DFT results

A free-standing 1.78 nm thick (10-10) film of Ti in P63/mmc (14 atomic layers, both faces Ti-terminated and cut 0.85 Å above the next layer) was studied in DFT-r2SCAN (remark: magnetic here, unlike the bulk, perhaps spuriously; functionals differ widely on its moments; the density wasn't fully converged; its bands differ slightly from the self-consistent ones), where its density of states at the Fermi level equals 0.897 states/(eV atom). Randomly distributed Mg_Ti substitutional defects in TiSi2 in Fddd (2.9 per 100 lattice sites, or 9% of the Ti sites) was studied in LDA on PBEsol geometries, where its density of states at the Fermi level equals 0.38 states/(eV atom).